## NH2/NH3-terminated AlN(0001), with NH2 on 3/4 and NH3 on 1/4 of the topmost Al atoms, (dimethylamino)trimethylsilane adsorbed, 1.00 nm² periodic slab, gas held at 10 Pa
transition-state theory on optB88-vdW//r2SCAN+rVV10 results
remark: not checked against measurements; the polar slab has an unscreened field
log10 θeq of the intact molecule at 250 °C, neglecting reactions: -6.8

## C-adsorbed RuSi(110) (CsCl-type, mixed Ru/Si termination), surface cell area 0.97 nm²
optB88-vdW//rev-vdW-DF2 results
remark: not checked against measurements; the surface itself rearranges
average formation energy per adsorbate at a coverage of 5.1 nm⁻², relative to gas-phase CH4 and H2: 2.50 eV
average formation energy per adsorbate at a coverage of 13.4 nm⁻², relative to gas-phase CH4 and H2: 2.60 eV

## CH3C(C)CH on O/Ru(0001) at an O precoverage of 9.8 atoms/nm², surface cell area 1.02 nm²
rev-vdW-DF2 results
remark: this method missed its lab check on clean surfaces
E_f (vs. CH4(g), H2(g)): 3.85 eV
adsorption energy penalty vs. the clean surface (positive = weaker binding): 0.95 eV

## gaseous NsBu2⁻, singlet, anion of: di-sec-butylaminyl radical
ωB97X-D3(BJ) results
shortest carbon–hydrogen bond length: 1.101 Å
greatest internuclear distance among the carbon–hydrogen bonds: 1.130 Å
C-C bond length (min.): 1.526 Å
bond length r_max(C–C): 1.552 Å
C–N bond length: 1.427 Å